Computed values

When H_i in A-type La2O3 (in the lowest-energy configuration along its migration path) is calculated with DFT-r2SCAN (remark: not checked against measurements), the lowest principal elastic dipole moment at charge -1 and EF = Ev (positive sign: defect expands the lattice) is 0.0 eV, the intermediate principal value of the elastic dipole tensor (positive = expansive) for charge state -1, Fermi level at the VBM is 5.4 eV and the maximum principal elastic dipole, charge -1, EF − E_VBM = 0 (positive for expansion) is 5.4 eV.
We ran PBEsol + Boltzmann transport on C-adsorbed fcc Ir(100), 1 C atom per simulation cell (slab cell with in-plane area A = 118 Å^2) (remark: the same calculation in r2SCAN missed its lab check) and found that its 1 - p (0 for a specular surface) is 0.418, its (ρ_film − ρ0)·t/2 for a thick film with two identical surfaces is 3.07 μΩ cm nm, its diffuse scattering cross section per defect is 18.4 Å² and its defect-induced increase in the resistivity-thickness product, scaled to a defect density of 1 nm⁻² is 1.35 μΩ cm nm.
When the reaction HfBr* + Cl* + HBr(g) → HfBr2* + HCl(g) at a top Hf atom (originally bonded to 4 O and 3 Cl) on Cl-terminated (-111) surface of monoclinic HfO2 with 9.2 Cl atoms per nm² (1.31 nm² slab cell) is calculated with rev-vdW-DF2//r²SCAN+rVV10 (remark: not checked against measurements; includes the strain of a crowded layer; may include a rearrangement of the surface), the reaction energy of the ligand uptake step is 0.03 eV.
When the gas-phase reaction SiI3N(C(CH3)(NCH(CH3)2))(CH(CH3)2) → SiI3NHCH(CH3)2 + CH3CH(CH3)NCCH2 is calculated with optB88-vdW//PBE0-D3(BJ) (remark: not checked against measurements), the ΔH_rxn at 298 K is 135.6 kJ/mol.
When monoclinic P21/c HfO2 with 6.25% cation-site Sr doping and 3.12% of O sites vacant for charge compensation (polar-phase (001) in-plane lattice, ε∥ = 0%, this phase in its lowest-energy epitaxial orientation, single quasirandom Hf30Sr2O62 supercell) is calculated with DFT-r2SCAN (remark: not checked against measurements), the calculated E_gap (counting any defect levels) is 3.98 eV.
We ran ωB97M-V/C-PCM//B3LYP-D4 on the Si-Si cleavage reaction between F⁻(aq) and the SiH2(OH)-Si(OH)3 cluster model of silicon (explicit solvation by 3 further H2O, 1 mol dm⁻³ etchant, by an associative mechanism) (remark: this method missed its lab check) and found that its overall free-energy barrier ΔG‡ (25 °C, largest climb from the reactants or any earlier minimum) is 56.4 kJ/mol and its log10 of the reaction rate per bond in 1/s from the Eyring equation at 25 °C with 1 M etchant is 2.9.
We ran DFT-r2SCAN on a free-standing 0.45 nm thick (110) film of MoSi2 (I4/mmm) (2 atomic layers, 300 K, current along [1-1-1]) (remark: not checked against measurements) and found that its Sharvin conductance per unit width with EF shifted by -0.2 eV is 5.93 G₀/nm, its Sharvin conductance per unit width with EF shifted by -0.1 eV is 5.01 G₀/nm, its Sharvin conductance per unit width with EF shifted by +0.1 eV is 3.53 G₀/nm and its Sharvin conductance per unit width with EF shifted by +0.2 eV is 3.75 G₀/nm.
When the aqueous cleavage of the Si-O bond of Si(OSiH3)(OH)2-OSiH3 (a cluster model of SiO2) by water (helped by HF) (3 further explicit waters, etchant at 1 mol/L, associative path) is calculated with ωB97M-V/C-PCM//B3LYP-D4 (remark: this method missed its lab check), the free energy of the pre-reaction complex with respect to the isolated reactants at 25 °C is 22.4 kJ/mol, the free energy of the Si–O bond-forming transition state TS1 relative to the isolated reactants at 25 °C is 64.6 kJ/mol, the Gibbs free energy at 25 °C of adduct intermediate Int1 referenced to the infinitely separated reactants is 64.6 kJ/mol, the Gibbs free energy of TS2 (3 H transfers) relative to the separated reactants at 25 °C is 98.1 kJ/mol, the Gibbs energy ΔG of the 2nd intermediate (addition complex) relative to the infinitely separated reactants at 25 °C is 91.5 kJ/mol and the relative Gibbs energy of intermediate 3 (adduct, 25 °C, separated reactants = 0) is 91.2 kJ/mol.